When a two-dimensional crystal of InSe is calculated with DFT-PBEsol, the electron affinity (EA) is 4.59 eV.
When a two-dimensional crystal of ordered W0.5Mo0.5S2 (lattice fixed to that of WMoSe4) is calculated with HSE03, the electron affinity (EA) is 4.57 eV.
We ran DFT-PBEsol on a two-dimensional crystal of BiNbO6Sn2 (under an in-plane biaxial strain of +3.2%) and found that its electron affinity (EA) is 3.00 eV.
We ran DFT-PBEsol on a two-dimensional crystal of S2Se2SiSn (under an in-plane biaxial strain of +1.5%) (remark: doubtful) and found that its electron affinity (EA) is 5.96 eV.
When a two-dimensional crystal of Bi2SeTe2 (under an in-plane biaxial strain of +2%) is calculated with r²SCAN+D3(BJ), the electron affinity (EA) is 4.80 eV.
We ran DFT-r2SCAN on a two-dimensional crystal of S2Zr and found that its electron affinity (EA) is 5.23 eV.
When a two-dimensional crystal of InS (under an in-plane biaxial strain of +6%) is calculated with DFT-PBEsol, the electron affinity (EA) is 5.16 eV.
When a two-dimensional crystal of OTeW is calculated with DFT-HSE06, the electron affinity (EA) is 3.15 eV.
When a two-dimensional crystal of HfSe2 (under an in-plane biaxial strain of +0.8%) is calculated with DFT-PBE, the electron affinity (EA) is 5.05 eV.
When a two-dimensional crystal of Bi2GeTe4 (uniaxially strained in-plane by -1%, normal to a shortest lattice vector) is calculated with HSE06@PBE (remark: doubtful), the electron affinity (EA) is 4.08 eV.
We ran DFT-r2SCAN on a sheet of GeSb2Se4 (remark: doubtful) and found that its electron affinity (EA) is 4.68 eV.
We ran HSEsol on a two-dimensional crystal of ordered W0.5Mo0.5Te2 and found that its electron affinity (EA) is 3.54 eV.